Computed values

Task: estimate the MACE-MPA-0 (machine-learned potential) result for InGaNSb (space group Pmm2) (remark: doubtful: it relaxed to a cell whose proportions differ from the given one's by over 8%).
Answer: shear modulus (Hill average) 13.36 GPa, Young's modulus (Hill average) 37.20 GPa, Poisson's ratio (Hill average) 0.392, longitudinal speed of sound in a polycrystal 3.486 km/s, transverse speed of sound in a polycrystal 1.470 km/s and elastic Debye temperature 178.0 K